DFT results

Calculations on Pd3Zr3GeSi2 [Imm2] with PBEsol+DMFT yield a calculated band gap of 0.59 eV.

With r2SCAN, we obtain for the (11-20) face of gold copper gallium oxide AuCuGa2O4 [P-6m2] (4.5 Å thick film) a calculated band gap of 0.71 eV.

With LDA, we obtain for the lithium strontium arsenide LiSrAs [Pnma] a calculated band gap of 0.97 eV.

Calculations on In3P2As [Cc] with r2SCAN yield a calculated band gap of 0.70 eV.